We ran r²SCAN on Pt at the coincidence interface of Cu(111) with N-terminated WC-type TaN(0001) (most stable site, one solute atom per 0.66 nm², matched at 4:3 surface cells, rotated by 30°, TaN strained by -0.6% and -0.6%) (remark: an idealized interface, with no sites tried inside the TaN) and found that its nearest Cu neighbour distance from the Pt solute is 2.56 angstrom, its net Bader charge of the Pt solute is -0.73 e, its Hirshfeld-projected local moment on the Pt impurity atom is 0.00 μ_B and its Voronoi volume VV of solute Pt is 12.2 Å³. We ran RPBE//r2SCAN+rVV10 on the etch step *Zr + *OH + HBr(g) → *Zr-Br + H2O(g) (HBr turning OH into H2O; once the site has reacted with 1 HBr) on bare monoclinic ZrO2(-111) (1.33 nm² cell) (remark: not checked against measurements; a higher saddle may lie on the way) and found that its overall barrier including desorption (largest rise from any state to a later one) is 0.11 eV. When adsorbed NH2NH on Rh(111) (cyclopentadienyl precoverage 1.9 nm⁻²) (1.57 nm² cell) is calculated with rev-vdW-DF2 (remark: this method missed its lab check on clean surfaces; the clean surface's cell may differ in width), the change in adsorption energy relative to the clean surface (positive = weaker binding) is 0.33 eV. When BH2 adsorbed on Mo(321) precovered with 6.3 I per nm² (1.11 nm² cell) is calculated with rev-vdW-DF2, the minimum bond length from adsorbed-species boron to surface molybdenum is 2.24 angstrom, the minimum bond length from adsorbed-species hydrogen to surface molybdenum is 1.91 angstrom and the longest boron-hydrogen bond length in the adsorbate is 1.30 angstrom. We ran harmonic transition-state theory on rev-vdW-DF2 on the reaction CH3CH(CH3)OH* → CH3CH(CH2)OH* + H* on Ir(111) precovered with 7.8 Cl per nm² (1.03 nm² cell) (remark: this method missed its lab check on clean surfaces' barriers; the layer rearranges into a higher form than its reference, and a lower one may exist; the search may have missed a lower arrangement of the layer; may be too fast, as any rise to the separated fragments isn't counted) and found that its log10(kf/s⁻¹) at 200 °C is 2.7, its log10(kf/s⁻¹) at 300 °C is 4.3, its log10(kf/s⁻¹) at 400 °C is 5.5 and its log10 of the reactive uptake coefficient at 300 °C, excluding site blocking by the layer is -9.6. We ran r²SCAN on polar orthorhombic (Pca21) HfO2 with N on 3.12% of the anion sites and compensating vacancies on 1.56% of the O sites ((111) film at -2% biaxial strain, Hf32O61N2 cell, uniform polarization reversal with oxygen crossing the cation planes, through Pbcm) (remark: the same calculation in r2SCAN+rVV10 missed its lab check; real films switch at far lower fields) and found that its intrinsic switching field from the maximum slope of the energy path, forward is 20.5 MV/cm and its intrinsic Ec from the steepest slope of the path (backward) is 19.8 MV/cm. When an O atom (bonded to 3 Ga; 2.73 Å from the defect) at an O vacancy holding one H (charge -1; as H on metal; the missing O was bonded to 3 Ga; nearest metals Ga at 1.9 Å, Ga at 1.9 Å, Ga at 2.0 Å, Ga at 2.6 Å and Ga at 3.2 Å) in amorphous-phase Ga2O3 is calculated with LAK on r2SCAN geometries (remark: such values missed their lab check; a learned potential made the glass; metals trap two of the electrons), the nuclear quadrupole coupling constant C_Q of ¹⁷O is 4.72 MHz. When a Ga atom (with a share of the trapped electrons; neighbours O at 1.86, 1.93 and 1.94 Å; nearest metal Ga at 2.51 Å; 2.6 Å from the defect) at interstitial H (charge -1; as a hydroxyl; nearest metals Zn at 2.5 Å, Ga at 2.5 Å, Ga at 2.5 Å, Ga at 2.6 Å and Ga at 2.8 Å) in amorphous Ga-Zn oxide (Ga:Zn = 5:1) is calculated with LAK ΔSCF on r2SCAN geometries (remark: not checked against measurements; a learned potential made the glass; metals trap two of the electrons; includes a lasting rearrangement of the glass; without the cell's charged background, about 0.2 eV higher per unit of positive charge), the Ga 2p chemical shift in binding energy, referenced to the average of all Ga sites in the defect-free film is -0.18 eV. When interstitial Pd in Zn2SnO4 (P4122) is calculated with DD-RSH-CAM (remark: a lower state may be missing; this method missed its lab check on levels), the ZPL (e⁻ capture at q = +3) is 2.90 eV, the lattice reorganization energy λ (e⁻ capture, initial q = +3) is 1.44 eV, the average vibrational quantum for electron capture by a centre of charge +3 is 70 meV, the classical nonradiative multiphonon (NMP) barrier for electron capture in charge state +3 is 0.37 eV, the free-to-bound emission peak (radiative electron capture, initial q = +3) is 1.46 eV and the PL FWHM (300 K, electron capture, initial charge +3) is 0.80 eV. When Os_Al in aluminium nitride (net spin 2 μB at charge +3 and 1 μB at charge +2) is calculated with DD-r2SCAN (remark: such values missed their lab check), the vertical emission energy for radiative capture of an electron by the defect in charge state +3 is 4.95 eV, the vertical optical ionization energy, electron to the conduction band, initial charge state +2 is 6.41 eV, the vertical optical emission energy, defect to valence band, charge +2 before capture is 0.24 eV and the vertical hole photoionization energy of the defect in charge state +3 is 1.70 eV. We ran HSE06 on r2SCAN geometries on an Ir atom inserted into amorphous GeS2 (charge -1, Fermi level at mid-gap, mean over cells' lowest sites) (remark: not checked against measurements; a learned potential made the glass; the guest binds to a flaw of the glass in some cells) and found that its incorporation energy relative to an isolated Ir atom is -6.83 eV. We ran r²SCAN on Cu diffusion along the coincidence interface of Ru(0001) with Ta-terminated WC-type TaN(0001) (matched at 16:13 surface cells, rotated by 13.9°, TaN strained by 2.2% and 2.2%) (remark: this method missed its lab check; an idealized interface; metastable, as the host can rebuild around the defect) and found that its activation energy for diffusion along [2-1-10] (including any defect formation energy) is 3.86 eV, its activation energy for diffusion along [01-10] (including any defect formation energy) is 3.86 eV, its activation energy in the easiest direction minus the bulk value is -0.88 eV and its difference between grain-boundary and bulk activation energies plus segregation energy (lowest-barrier direction) is -1.62 eV. We ran r2SCAN on r2SCAN+rVV10 geometries on a Si atom (in C3H9Si; bonded to 3 C, and to O of the surface) of reacted SiMe3(NHSiMe3) (split into C3H10NSi (on Hf) and C3H9Si (on O)) on clean m-HfO2(001) (coverage 0.95 per nm²) (remark: the surface is metastable, as it has a lower form; other products may be lower) and found that its initial-state Bader charge of Si (no core hole) is 2.90 e, its net Bader charge of the core-ionized silicon atom, core-hole charge included is 2.20 e and its number of electrons gained by the adsorbate on core-hole formation from Bader analysis, which overestimates the charge transfer is 0.26. When a 4-atom tin cluster supported on β-Si3N4(10-10) bearing 4.5 NH2 and 4.5 NH per square nanometre (lowest heaped or upright form) is calculated with r2SCAN+rVV10 (remark: may include a change of the surface itself), the shortest intracluster Sn–Sn distance is 2.78 angstrom, the distance to the nearest surface N atom is 2.34 angstrom, the net Bader charge of the cluster is -0.02 e, the net Hirshfeld spin moment of the cluster is 0.0 μ_B and the cluster/support interaction energy with the isolated cluster kept at its adsorbed geometry (positive for attraction) is 1.49 eV. We ran r²SCAN on an O atom (bonded to 4 In; 3.62 Å from the defect) at interstitial H (charge +1; as a hydroxyl; nearest metals Zn at 2.6 Å, In at 2.6 Å, In at 2.7 Å, In at 2.7 Å and In at 2.8 Å) in amorphous In-Ga-Zn oxide (In:Ga:Zn = 5:1:3) (remark: not checked against measurements; a learned potential made the glass; without the cell's charged background, about 0.2 eV higher per unit of positive charge; with the core hole its sign may differ) and found that its initial-state contribution to the O 1s binding energy shift from the average over O atoms in the defect-free film is -0.10 eV and its initial-state contribution to the O 1s binding energy shift, referenced to the same atom with no defect present is 0.25 eV. We ran r2SCAN+rVV10//rev-vdW-DF2 on the reaction Al(CH3)3* → Al(CH3)2* + CH3* on Ru(10-15) precovered with 1.8 acac per nm² (1.69 nm² cell, acac: acetylacetonate) (remark: the same calculation in rev-vdW-DF2 missed its lab check on clean surfaces' barriers) and found that its activation energy from the adsorbed reactant is 0.06 eV and its transition-state energy relative to the gas-phase reactant is -3.03 eV.